When an O atom (in CO2; bonded to C, and to Si of the surface) of reacted CO2 (inserted into a surface Si-O bond) on dried amorphous SiO2, with strained, exposed Si and 1.4 free OH per nm² (coverage 0.69 per nm²) is calculated with r2SCAN on r2SCAN+rVV10 geometries (remark: one small patch, and a learned potential made the glass; the surface is metastable, as it has a lower form; other products may be lower), the Bader charge of O (ground state) is -1.38 e, the Bader charge of O (with the core hole, counting its charge) is -0.77 e and the adsorbate's gain of Bader electrons with the core hole (which overstates the charge transfer) is 0.29.

We ran r2SCAN on r2SCAN+rVV10 geometries on a surface O atom (bonded to Hf, and to W of the adsorbate; 0.9 Å below the adsorbate-free surface's top heavy atom) beside intact adsorbed WF6 on amorphous HfO$_2$ surface at a coverage of 6.7 OH per nm² (coverage = 0.84/nm2) (remark: one small patch, and a learned potential made the glass; partly dissociated, with a bond stretched by over 18%; a bond of the surface opens) and found that its Bader charge of O (ground state) is -0.97 e and its Bader charge of O (with the core hole, counting its charge) is -0.62 e.